We ran WC on CsTlIn2Br4 (No. 10) and found that its calculated band gap is 2.03 eV.